Compound & System & Method & Remark & Result \\
\hline
interstitial hydrogen in amorphous indium zinc oxide (In:Zn = 1:1) & averaged over sites, E$_{F}$ = CBM, ½H$_{2}$ reference & HSE06 (relaxed in HSE06) & a learned potential made the glass; not checked against measurements & E$_{form}$, charge state +1 -1.03 eV \\
gas-phase dissociative ionization e⁻ + AlMe3 → AlMe2 + CH3⁺ + 2 e⁻ & - & r2SCAN-D4//ωB97X-D3(BJ) & not checked against measurements & thermodynamic threshold (T = 0 K) 13.40 eV \\
[Ni(C$_{7}$H$_{5}$N$_{2}$)(H$_{2}$O)$_{5}$]⁺ dissolved in water & octahedral, triplet, ligand bound by 1 ring N; ligand, in any protonation state: benzimidazole & B3LYP-D4/C-PCM with 12 explicit outer waters & - & mean length of the bonds between Ni and the ligand's endocyclic N 2.019 Å; average Ni–OH₂ bond length 2.131 Å; hydrogen-bond number N$_{HB}$ (donor: solute, acceptor: outer waters) 9; number of hydrogen bonds donated to the solute by outer-shell water molecules 5 \\
the reaction Co(tmeda)Cl* → Co(tmeda)* + Cl* on Co/Si-terminated CoSi(100) & tmeda: tetramethylethylenediamine & optB88-vdW//rev-vdW-DF2 & this method puts whole depositions too far uphill & surface reaction energy ΔE, each adsorbate in its own cell 0.53 eV \\